We ran hybrid DFT (HSE06) on monoclinic TlCu3SeS (C2/m) (remark: doubtful: the cell and its end members may not have kept one structure) and found that its ΔH_mix relative to TlCu3Se2 (C2/m) and TlCu3S2 (C2/m) is 7.687 meV/atom.